DFT results

ScSbO3 (space group R3m) by r²SCAN → electron effective mass m* 0.63 m₀
TlCaSCl (space group R3m) by HSE06 → computed bandgap energy 3.27 eV
lithium strontium gold oxide (LiSr3AuO6) (space group R-3c) by r²SCAN → me* in the ab plane 4.1 m₀, electron effective mass along [001] 5.2 m₀
yttrium silver germanide (YAgGe) (space group P-62m) by r²SCAN → maximum ρλ over the transport axes 241 ×10⁻¹⁶ Ω m²